According to r2SCAN meta-GGA, Al13In6Sc2Mn3O36 (Cm) has a magnetisation μ₀M with spins free to rotate of 0.01 T and an energy gain of the most stable spin configuration, collinear or otherwise, over ferromagnetic alignment of 227 meV per magnetic atom.

According to r2SCAN meta-GGA, MgCa2O3 (Cmc21) has a calculated bandgap energy of 3.97 eV.

At the r2SCAN meta-GGA level, InMo2Ti (P4mm) shows a mean atomic volume of 17.0 Å3/atom.

At the r2SCAN meta-GGA level, SrCu2F6 (C2/m) shows a maximum local magnetic moment of 0.77 Bohr magnetons, a magnetic polarization J of 0.00 T and an energy of the lowest non-ferromagnetic order relative to the ferromagnetic state of -4 meV per magnetic atom.